Calculated properties

Ca3CrN4 (Pmn21, #31) was studied in r²SCAN, where its distance to the next valence band equals 0.02 eV.
Y6RuTe2 (P-62m, #189) was studied in r²SCAN+rVV10, where its states at the Fermi level per eV per atom of its element (Y 4d) equals 0.92, its states at the Fermi level per eV per atom of its element (Ru 4d) equals 0.62, its states at the Fermi level per eV per atom of its element (Te 5s) equals 0.009 and its states at the Fermi level per eV per atom of its element (Te 5p) equals 0.061.
Within r²SCAN, Ba2CaZn2 (P4/mbm) is found to have a density of 3.99 g/cm³.
BaHg(SeO4)2 (R-3, #148) was studied in r²SCAN, where its electrons per atom (filled shells, O 2p) equals 4.9 and its band centre from the valence band top (filled shells, O 2p) equals -2.29 eV.
Within r²SCAN, silver(II) fluorosulfate (AgS2O6F2) (P21/c, #14) is found to have a magnetisation of 0.071 T.
Within r²SCAN, Hf2ZrIrCu2Al3 (Amm2, #38) is found to have a nearest neighbours (Cu–Al) of 2.49 Å, a nearest neighbours (Ir–Al) of 2.58 Å, a nearest neighbours (Hf–Ir) of 2.72 Å and a nearest neighbours (Zr–Ir) of 2.76 Å.
NbMn2 (Fd-3m) was studied in r²SCAN, where its colour CIELAB (L*) equals 80, its colour CIELAB (a*) equals 0.00, its colour CIELAB (b*) equals 3 and its colour CIELAB (C*) equals 3.
Within r²SCAN, Ca2Pd3ZnSi4 (P-4m2) is found to have an interband ε2 (3 eV) of 6.2 and an interband ε2 (5 eV) of 6.8.
CsPbTaO4 (P21/m, #11) was studied in r²SCAN+rVV10, where its hole mass (at 4° from a) equals 0.76 m_e, its hole mass (along b) equals 3.6 m_e and its hole mass (at 4° from the normal to the ab plane) equals 10 m_e.
ZrMoAl (Imma, #74) was studied in r²SCAN, where its electrons per atom (filled shells, Zr 4d) equals 2.9, its band centre from the Fermi level (filled shells, Zr 4d) equals -1.68 eV, its electrons per atom (filled shells, Mo 4d) equals 5.4, its band centre from the Fermi level (filled shells, Mo 4d) equals -2.10 eV, its electrons per atom (filled shells, Al 3p) equals 2.3 and its band centre from the Fermi level (filled shells, Al 3p) equals -2.82 eV.
NaLiPaTe3 (Cmcm) was studied in r²SCAN+rVV10, where its mean Bader charge (Na) equals 0.88 e, its mean Bader charge (Li) equals 0.86 e, its mean Bader charge (Pa) equals 1.90 e and its mean Bader charge (Te) equals -1.21 e.
Within r²SCAN+U, TiBO3 (C2/c) is found to have an electrons per atom (filled shells, Ti 3d) of 2.0, a band centre from the valence band top (filled shells, Ti 3d) of -3.17 eV, an electrons per atom (filled shells, B 2p) of 1.0, a band centre from the valence band top (filled shells, B 2p) of -7.10 eV, an electrons per atom (filled shells, O 2p) of 5.0 and a band centre from the valence band top (filled shells, O 2p) of -5.38 eV.
Within r²SCAN, LiNpRh2 (P4/mmm, #123) is found to have a net magnetic moment of 0.00 μB/atom.
Sc2Ni2Al (Immm, #71) was studied in r²SCAN, where its field gradient Vzz (Sc) equals 1.43 ×10²¹ V/m², its field gradient's asymmetry (Sc) equals 0.70, its quadrupole coupling size (Sc) equals 7.60 MHz, its highest NQR line (Sc) equals 1.54 MHz, its field gradient Vzz (Ni) equals 5.20 ×10²¹ V/m² and its field gradient's asymmetry (Ni) equals 0.18.
Within r²SCAN, Pd2PtZn3 (P4/mmm, #123) (remark: metallic, and in good metals electrons carry most of the heat) is found to have a bulk over shear modulus of 2.58, a longitudinal sound speed of 4.68 km/s, a transverse sound speed of 2.37 km/s, a mean sound speed of 2.65 km/s, a Debye temperature of 328 K and a minimum lattice thermal conductivity of 0.90 W/(m K).
Within r²SCAN, RbBa2IO6 (R-3) is found to have a nearest neighbours (I–O) of 1.89 Å, a nearest neighbours (Rb–O) of 2.68 Å and a nearest neighbours (Ba–O) of 2.69 Å.